## As$_{2}$Ba$_{2}$OSr$_{2}$ in I4/mmm
r2SCAN with spin–orbit coupling results
remark: The undoped crystal's own electrons and holes change the coefficient by 10 μV/K or more up to 10¹⁸ per cm³ at 900 K, and the second set's often at heavier doping and lower temperature too. Those values hang on the gap, and on giving electrons and holes the same relaxation time. r2SCAN usually makes a gap too narrow. HSE06 gives these bands a gap of 1.07 eV
intrinsic S at 600 K: -155 μV K⁻¹
intrinsic S at 900 K: -177 μV K⁻¹

## BaGeN$_{2}$ in I$\bar{4}$2d
r²SCAN results
remark: has imaginary modes; without LO-TO splitting
top zone-centre optical mode: 789 1/cm

## MgZn2MoN4 in I-42m
r²SCAN results
remark: without LO-TO splitting
top zone-centre optical mode: 860 1/cm

## double perovskite CoO$_{6}$Sr$_{2}$Te, at T = 300 K
r2SCAN+U results
force from third-order IFCs as % of that from second-order IFCs at classical thermal displacements: 15
% of heat-carrying phonon scattering from 4ph processes: 14
percentage of lattice thermal conductivity from wave-like tunnelling: 14

## BFO$_{3}$Pb$_{2}$ in P6$_{3}$/m, at T = 300 K
r²SCAN results
upper cut-off frequency enclosing 50% of the integrated spectral thermal conductivity κ(ω): 24 1/cm
upper cut-off frequency enclosing 90% of the integrated spectral thermal conductivity κ(ω): 135 1/cm

## BaPd(PO4)2 in R-3, at 600 K
r²SCAN results
κ$_{L}$ along a in a single 100 nm grain: 2.6 W m-1 K-1
κ$_{L}$ along b in a single 100 nm grain: 2.6 W m-1 K-1
c-axis lattice thermal conductivity of a single 100 nm grain: 1.3 W m-1 K-1

## RhSSb in P2$_{1}$3
HSE06 with spin–orbit coupling results
carrier concentration n = p in the undoped material at 900 K: 5.2e+16 cm^-3

## O$_{8}$P$_{2}$SrZr in P$\bar{1}$, conduction electrons
HSE06 with spin–orbit coupling results
remark: The electrons are so heavy that they may hop rather than move in bands, which the calculation assumes
peak τ-scaled power factor σS²/τ at 300 K: 7.0 ×10¹⁰ W/(m K² s)
peak τ-scaled power factor σS²/τ at 600 K: 10 ×10¹⁰ W/(m K² s)
peak τ-scaled power factor σS²/τ at 900 K: 9.8 ×10¹⁰ W/(m K² s)

## rock-salt tin monosulfide
r²SCAN results
remark: may be too low, without LO-TO splitting
largest phonon frequency in the Brillouin zone: 243 1/cm

## ordered Hf$_{0.5}$Zr$_{0.5}$O$_{2}$ in P2$_{1}$
r²SCAN results
average linear coefficient of thermal expansion (CTE) at 200 K: 5.5 10⁻⁶/K
average linear coefficient of thermal expansion (CTE) at 300 K: 6.8 10⁻⁶/K
average linear coefficient of thermal expansion (CTE) at 400 K: 7.5 10⁻⁶/K
average linear coefficient of thermal expansion (CTE) at 500 K: 7.9 10⁻⁶/K
average linear coefficient of thermal expansion (CTE) at 700 K: 8.3 10⁻⁶/K
average linear coefficient of thermal expansion (CTE) at 1000 K: 8.5 10⁻⁶/K

## Sr2AgIn3 in Cm
r²SCAN results
phonon energy ħω below which 50% of the resistivity ρ(77 K) arises: 8.0 meV

## ferric selenite (Fe$_{2}$(SeO$_{3}$)$_{3}$) in P6$_{3}$/m
r2SCAN+U and HSE06 results
vibrational frequency with the highest IR intensity: 655 1/cm
maximum IR mode intensity: 2926 km/mol
total integrated IR intensity: 11609 km/mol
highest polar LO phonon frequency: 921 1/cm

## S$_{6}$ScSr$_{2}$Ta in P2$_{1}$/c, hole carriers
r2SCAN with spin–orbit coupling results
remark: The undoped crystal's own electrons and holes change the coefficient by 10 μV/K or more up to 10¹⁸ per cm³ at 900 K, and the second set's often at heavier doping and lower temperature too. Those values hang on the gap, and on giving electrons and holes the same relaxation time. r2SCAN usually makes a gap too narrow. HSE06 gives these bands a gap of 1.62 eV
Seebeck coefficient at 300 K and a carrier concentration of 1e+18 cm⁻³: 462 μV K⁻¹
Seebeck coefficient at 300 K and a carrier concentration of 1e+19 cm⁻³: 271 μV K⁻¹
Seebeck coefficient at 300 K and a carrier concentration of 1e+20 cm⁻³: 116 μV K⁻¹
Seebeck coefficient at 300 K and a carrier concentration of 1e+21 cm⁻³: 56 μV K⁻¹

## anti-Ruddlesden–Popper Ba4As2O in I4/mmm, holes
HSE06 with spin–orbit coupling results
peak τ-scaled power factor σS²/τ at 300 K: 6.1 ×10¹⁰ W/(m K² s)
peak τ-scaled power factor σS²/τ at 600 K: 19 ×10¹⁰ W/(m K² s)
peak τ-scaled power factor σS²/τ at 900 K: 34 ×10¹⁰ W/(m K² s)

## CsCl-type iron monosilicide
r²SCAN results
scattering efficiency of the strongest Raman-active phonon: 0 ×10⁻⁹ per cm per sr
differential Raman cross section per unit volume summed over all lines: 0 ×10⁻⁹ per cm per sr

## BiCaFO$_{2}$ in P2$_{1}$/m
r²SCAN results
remark: without LO-TO splitting
top zone-centre optical mode: 640 1/cm

## ordered TiSb$_{0.5}$P$_{0.5}$ in P6$_{3}$/mmc
PBEsol with spin–orbit coupling results
a-axis resistivity at 300 K: 34 uOhm cm
electrical resistivity along the c axis at 300 K: 28 uOhm cm

## half-Heusler BiPdSc in F$\bar{4}$3m
HSE06 with spin–orbit coupling results
undoped electrical conductivity over relaxation time at 300 K: 0.044 ×10¹⁸ per Ω m s
undoped electrical conductivity over relaxation time at 600 K: 1.1 ×10¹⁸ per Ω m s
undoped electrical conductivity over relaxation time at 900 K: 3.9 ×10¹⁸ per Ω m s

## Ba$_{3}$Bi$_{2}$O$_{6}$ in I4/mmm, hole carriers
HSE06 with spin–orbit coupling results
Seebeck coefficient at 300 K and a carrier concentration of 1e+18 cm⁻³: 433 μV K⁻¹
Seebeck coefficient at 300 K and a carrier concentration of 1e+19 cm⁻³: 235 μV K⁻¹
Seebeck coefficient at 300 K and a carrier concentration of 1e+20 cm⁻³: 58 μV K⁻¹

## CuS$_{4}$ScZr in Imma, at T = 600 K
r²SCAN results
upper cut-off frequency enclosing 50% of the integrated spectral thermal conductivity κ(ω): 42 1/cm
upper cut-off frequency enclosing 90% of the integrated spectral thermal conductivity κ(ω): 108 1/cm

## F$_{7}$PSn in P1
r2SCAN and r2SCAN+rVV10 results
highest polar LO phonon frequency: 923 1/cm

## K$_{6}$MgO$_{4}$ in P6$_{3}$mc
HSE results
electronic part of the relative permittivity (ε$_{el}$): 2.77
refractive index: 1.66
birefringence δ: 0.010
normal-incidence reflectivity from ε$_{∞}$: 0.062
optical polarizability: 18.0 Å³ per formula unit

## MgPtF6 in R-3, electrons
HSE06 with spin–orbit coupling results
Seebeck coefficient at 300 K and a carrier concentration of 1e+18 cm⁻³: -762 μV K⁻¹
Seebeck coefficient at 300 K and a carrier concentration of 1e+19 cm⁻³: -564 μV K⁻¹
Seebeck coefficient at 300 K and a carrier concentration of 1e+20 cm⁻³: -366 μV K⁻¹
Seebeck coefficient at 300 K and a carrier concentration of 1e+21 cm⁻³: -176 μV K⁻¹

## pyrochlore Y2Ge2O7 in Fd-3m, at 600 K
r²SCAN results
lattice thermal conductivity: 4.0 W m-1 K-1
k$_{L}$ (no isotope scattering): 4.0 W m-1 K-1
polycrystalline lattice thermal conductivity (100 nm grain size): 3.0 W m-1 K-1
lattice thermal diffusivity: 1.2 mm²/s
isochoric heat capacity per unit volume: 3.44 MJ/(m³ K)
heat-capacity-weighted anharmonic linewidth (% of frequency): 4.9

## CNTa$_{4}$ in C2/m
r²SCAN results
square root of the a-axis mean-square displacement of Ta at 298 K: 0.049 Å
u$_{rms}$(Ta) along b at 298 K: 0.051 Å
r.m.s. amplitude of thermal vibration of Ta along the c-axis at T = 298 K: 0.051 Å
square root of the a-axis mean-square displacement of C at 298 K: 0.060 Å
u$_{rms}$(C) along b at 298 K: 0.057 Å
r.m.s. amplitude of thermal vibration of C along the c-axis at T = 298 K: 0.058 Å

## ClErO$_{3}$Se in Pnma
r²SCAN results
largest phonon frequency in the Brillouin zone: 912 1/cm
highest zone-centre LO frequency: 912 1/cm
average phonon frequency: 308 1/cm
Debye temperature θ$_{D}$ from the average phonon frequency: 591 K
widest gap in the phonon density of states: 96 1/cm
zero-point vibrational energy (ZPVE): 57.2 meV atom⁻¹

## ordered Hg$_{0.5}$Zn$_{0.5}$Se in Pmn2$_{1}$, conduction electrons
r2SCAN with spin–orbit coupling results
remark: The undoped crystal's own electrons and holes change the coefficient by 10 μV/K or more up to 10¹⁸ per cm³ at 600 K and up to 10¹⁸ at 900 K, and the second set's often at heavier doping and lower temperature too. Those values hang on the gap, and on giving electrons and holes the same relaxation time. r2SCAN usually makes a gap too narrow. HSE06 gives these bands a gap of 0.81 eV
Seebeck coefficient at 900 K and a carrier concentration of 1e+18 cm⁻³: -176 μV K⁻¹
Seebeck coefficient at 900 K and a carrier concentration of 1e+19 cm⁻³: -134 μV K⁻¹

## Ag2MgSnSe4 in I-4
r2SCAN+rVV10 results
distance to the convex hull: 19 meV atom⁻¹
cohesive energy per atom: 3.37 eV/atom
D$_{calc}$: 5.19 g cm⁻³
heat of formation with spin-orbit effects included: -0.561 eV/atom

## Li$_{2}$MgSi in P$\bar{4}$3m
r2SCAN with spin–orbit coupling results
remark: The undoped crystal's own electrons and holes change the coefficient by 10 μV/K or more up to 10¹⁹ per cm³ at 600 K and up to 10²⁰ at 900 K, and the second set's often at heavier doping and lower temperature too. Those values hang on the gap, and on giving electrons and holes the same relaxation time. r2SCAN usually makes a gap too narrow. HSE06 gives these bands a gap of 0.49 eV
intrinsic thermopower at 300 K with a scattering rate proportional to the density of states: -42 μV K⁻¹
intrinsic thermopower at 600 K with a scattering rate proportional to the density of states: -77 μV K⁻¹
intrinsic thermopower at 900 K with a scattering rate proportional to the density of states: -61 μV K⁻¹

## Cd$_{2}$Na$_{4}$O$_{10}$Si$_{3}$ in C2/c, at T = 600 K
r²SCAN results
frequency at which the normalised accumulated lattice thermal conductivity for 100 nm crystallites reaches 50%: 56 1/cm
frequency at which the normalised accumulated lattice thermal conductivity for 100 nm crystallites reaches 90%: 237 1/cm

## BMnO$_{4}$Pb in Pnma, at T = 600 K
r2SCAN+U results
frequency at which the normalised accumulated lattice thermal conductivity for 100 nm crystallites reaches 50%: 49 1/cm
frequency at which the normalised accumulated lattice thermal conductivity for 100 nm crystallites reaches 90%: 314 1/cm

## Sr2PbF6 in Immm
r²SCAN results
square root of the a-axis mean-square displacement of F at 298 K: 0.109 Å
u$_{rms}$(F) along b at 298 K: 0.108 Å
r.m.s. amplitude of thermal vibration of F along the c-axis at T = 298 K: 0.108 Å